Calculated properties

At the HSE06 level, a near-interfacial V_Si center in a SiO₂-on-Si(111) stack (4.9 Å from interface 1 into the Si, bonded to 4 Si atoms) (remark: one site in one model; one charge is only metastable; a nearby site is lower; a lower state of another sort isn't counted; this method missed its lab check) shows a transition level above valence band of amorphous SiO2 (+1/0) of 3.47 eV and a transition level below conduction band of amorphous SiO2 (+1/0) of 4.00 eV.
According to HSE06, N_O near the SiO₂/GaN polar-face interfaces (2.3 Å into amorphous SiO₂ from interface 1 (Ga face, (0001), of GaN), site bonded to 2 Si) (remark: one site in one model; this method missed its lab check) has a transition level above valence band of amorphous SiO2 (0/-1) of 2.99 eV and a transition level below conduction band of amorphous SiO2 (0/-1) of 4.48 eV.